compound; symmetry; functional; result
CsCuF6; R-3m; r²SCAN; "electron density of states mass 13 m_e; effective density of conduction states at 300 K 1.2e+21 per cm³; distance to the next conduction band 0.02 eV; hole mass 7.1 m_e; hole density of states mass 12 m_e; effective density of valence states at 300 K 1e+21 per cm³"
TlH₆As₃O₁₁; C2/m, no. 12; r²SCAN; "nearest neighbours (H–O) 0.99 Å; nearest neighbours (As–O) 1.64 Å; nearest neighbours (Tl–O) 2.86 Å"
Cs₂LiInF₆ (cesium lithium indium fluoride); Fm-3m, no. 225; r²SCAN+SOC; "valence spin splitting 0.00 meV; valence spin splitting coefficient α 0.00 eV Å; conduction spin splitting 0.00 meV; conduction spin splitting coefficient α 0.00 eV Å"
Cs5AsSe4Cl2; Amm2; r²SCAN+rVV10; "mean Bader charge (Cs) 0.82 e; mean Bader charge (As) 0.71 e; mean Bader charge (Se) -0.77 e; mean Bader charge (Cl) -0.86 e"